DFT results

formula & space group & functional & result \\
\hline
cubic TlLa3O6 & Ia-3 & HSE06 & calculated minimum direct energy gap 2.56 eV; calculated band gap including spin-orbit coupling 2.37 eV; density 6.83 g cm⁻³; decomposition energy (negative if stable) 77 meV atom⁻¹ \\
tetragonal AgCuCdGeSe4(103) surface & I-4 & r2SCAN+rVV10 & surface energy γ 0.5 J/m2 \\
cubic CeMgNi4 & F-43m & r2SCAN & E_f -0.3 eV per atom \\
hexagonal Sr5In2Al3Sn & P-6m2 & r2SCAN & E_f -0.5 eV per atom \\